Computed values

compound; space group; functional; formation energy [eV/atom]
tetragonal K2ThI2Br4; I4/mmm; r2SCAN+rVV10; -1.80
rhombohedral Rb3Dy3HfS8; R-3m; r2SCAN+rVV10; -2.11
triclinic Pd4Cu2Ga; P1; r²SCAN; -0.30
Ag3Cr(PO4)2; C2/m; r2SCAN+U; -1.81
tetragonal NiPd3Zn4; I4/mmm; r²SCAN; -0.48
monoclinic Ba6TeSe2S3; C2/m; r2SCAN+rVV10; -2.35
tetragonal In2BiAs; P-4m2; r2SCAN+rVV10; -0.15
tetragonal Ba2MgRh4Sn3; P-4m2; r²SCAN; -0.61
Pt3AuSb8; R-3; r²SCAN; -0.40
Sc2Pd5Cu; Pbam; r²SCAN; -0.83
tetragonal AgAl8; I4/mmm; r²SCAN; 0.03
hexagonal HfSb; P6_3/mmc; r²SCAN; -0.59
monoclinic Sr3Si8P14; P2_1/c; r²SCAN; -0.52
monoclinic Mg8Ir2Ag; C2/m; r²SCAN; -0.26
tetragonal TlGdCu2F8; I422; r2SCAN+U; -2.71
monoclinic Hf4Co2In3Ga2; P2/m; r²SCAN; -0.39
orthorhombic ScZn2Al; Ama2; r²SCAN; -0.35
tetragonal Ca2CuAuN; P4/mmm; r²SCAN; -0.67
monoclinic AgMnF4·4H2O; P2_1/m; r2SCAN+U+rVV10; -1.47
rhombohedral NaMg3(CO3)4; R32; r²SCAN; -2.01
monoclinic GdYW2Si2C; Cm; r²SCAN; -0.58
tetragonal Ba2Au7Zn; P-4m2; r²SCAN; -0.52
monoclinic C12H20N2OSi; P2_1; r2SCAN+rVV10; -0.16
trigonal AcPaPt2Ge2; P-3m1; r²SCAN; -1.08
Mn3RhPd12; P4/mmm; r²SCAN; -0.26
monoclinic Mg3Pt2; C2/m; r²SCAN; -0.77
tetragonal Cs2HgPdF6; I4/mmm; r²SCAN; -2.16
hexagonal BaSrReN3; P6_3/mmc; r²SCAN; -0.96
hexagonal PrPt4B; P6/mmm; r²SCAN; -0.85
tetragonal Na2SbF6; P4_2/mnm; r²SCAN; -2.67
rhombohedral Mg2TeI2; R-3m; r2SCAN+rVV10; -1.13
trigonal Hf8In2C3N3; P-3m1; r²SCAN; -1.24